## Bi3 Eu1 O16 V4 [P-4m2]
r2SCAN results
average Bader volume of Eu: 14.7 Å^3
average Bader volume of Bi: 16.1 Å^3
average Bader volume of V: 7.6 Å^3
average Bader volume of O: 15.5 Å^3

## Am4NiCu3 [Pm]
r2SCAN results
average Bader volume of Am: 25.1 Å^3
average Bader volume of Ni: 19.8 Å^3
average Bader volume of Cu: 19.8 Å^3

## Sm4O4Se3 [Amm2]
r2SCAN results
average Bader volume of Sm: 16.5 Å^3
average Bader volume of O: 13.9 Å^3
average Bader volume of Se: 29.8 Å^3

## Br4 Ge1 Li1 Na1 [Imma]
r2SCAN+rVV10 results
average Bader volume of Na: 9.0 Å^3
average Bader volume of Li: 4.0 Å^3
average Bader volume of Ge: 17.8 Å^3
average Bader volume of Br: 40.0 Å^3

## Mg5 Si3 [P4/ncc]
r2SCAN results
average Bader volume of Mg: 7.3 Å^3
average Bader volume of Si: 39.4 Å^3

## K3Bi2PuS6 [C2/m]
r2SCAN+rVV10 results
average Bader volume of K: 20.9 Å^3
average Bader volume of Bi: 22.2 Å^3
average Bader volume of Pu: 20.9 Å^3
average Bader volume of S: 32.3 Å^3

## Ba1 Cu1 Zn2 [R-3m]
r2SCAN results
average Bader volume of Ba: 31.7 Å^3
average Bader volume of Cu: 21.1 Å^3
average Bader volume of Zn: 20.5 Å^3

## In1 Mg1 Sr2 [Fm-3m]
r2SCAN results
average Bader volume of Sr: 23.3 Å^3
average Bader volume of Mg: 37.3 Å^3
average Bader volume of In: 54.0 Å^3

## Sc4Ir3Ag [R-3m]
r2SCAN results
average Bader volume of Sc: 10.0 Å^3
average Bader volume of Ir: 25.7 Å^3
average Bader volume of Ag: 20.8 Å^3

## Ba4 Np3 O12 Y1 [C2/m]
r2SCAN+U results
average Bader volume of Ba: 24.3 Å^3
average Bader volume of Y: 12.3 Å^3
average Bader volume of Np: 15.6 Å^3
average Bader volume of O: 15.1 Å^3

## Ga2 I6 K1 Y1 [R3]
r2SCAN+rVV10 results
average Bader volume of K: 22.9 Å^3
average Bader volume of Y: 16.1 Å^3
average Bader volume of Ga: 24.4 Å^3
average Bader volume of I: 53.0 Å^3

## Ge7 Re3 [Cmcm]
r2SCAN results
average Bader volume of Re: 17.4 Å^3
average Bader volume of Ge: 15.6 Å^3

## BaAgAuSiTe4 [C2]
r2SCAN+rVV10 results
average Bader volume of Ag: 23.7 Å^3
average Bader volume of Ba: 29.2 Å^3
average Bader volume of Au: 27.8 Å^3
average Bader volume of Si: 15.8 Å^3
average Bader volume of Te: 39.7 Å^3

## Fe1 Mg1 O10 Si4 [P4/ncc]
r2SCAN+U results
average Bader volume of Mg: 5.2 Å^3
average Bader volume of Fe: 14.1 Å^3
average Bader volume of Si: 2.7 Å^3
average Bader volume of O: 16.3 Å^3

## C1 Pd1 Ti2 [Cmcm]
r2SCAN results
average Bader volume of Ti: 9.5 Å^3
average Bader volume of Pd: 20.4 Å^3
average Bader volume of C: 12.9 Å^3

## Ag2 Ba1 Ge1 Se4 [I222]
r2SCAN+rVV10 results
average Bader volume of Ag: 22.3 Å^3
average Bader volume of Ba: 27.1 Å^3
average Bader volume of Ge: 15.0 Å^3
average Bader volume of Se: 31.0 Å^3

## Au3 Ba2 Bi1 [Fmmm]
r2SCAN results
average Bader volume of Ba: 27.6 Å^3
average Bader volume of Au: 31.0 Å^3
average Bader volume of Bi: 37.2 Å^3

## Pt2 Rh6 Ru3 [P-1]
r2SCAN results
average Bader volume of Ru: 13.4 Å^3
average Bader volume of Rh: 13.6 Å^3
average Bader volume of Pt: 15.7 Å^3

## Ir5 Mg3 Si2 [P4/mbm]
r2SCAN results
average Bader volume of Mg: 5.3 Å^3
average Bader volume of Ir: 23.9 Å^3
average Bader volume of Si: 7.3 Å^3

## ScMg6Zn6 [Immm]
r2SCAN results
average Bader volume of Sc: 16.0 Å^3
average Bader volume of Mg: 7.7 Å^3
average Bader volume of Zn: 27.3 Å^3

## F6 Pb1 Th1 [P2/c]
r2SCAN+rVV10 results
average Bader volume of Pb: 21.1 Å^3
average Bader volume of Th: 16.7 Å^3
average Bader volume of F: 14.4 Å^3

## Co3InSnS2 [R-3m]
r2SCAN results
average Bader volume of Co: 11.6 Å^3
average Bader volume of In: 17.3 Å^3
average Bader volume of Sn: 18.4 Å^3
average Bader volume of S: 18.6 Å^3

## Mn8 Ru3 W1 [P3m1]
r2SCAN results
average Bader volume of W: 16.4 Å^3
average Bader volume of Mn: 10.8 Å^3
average Bader volume of Ru: 16.9 Å^3

## Cd2 Cl9 Cs3 Mg1 [P-3m1]
r2SCAN+rVV10 results
average Bader volume of Cs: 35.6 Å^3
average Bader volume of Mg: 5.6 Å^3
average Bader volume of Cd: 15.4 Å^3
average Bader volume of Cl: 29.8 Å^3